Calculations on Rh4FeGe3 [P4/mmm] with DFT (r2SCAN) yield an E_f of -0.3 eV/atom.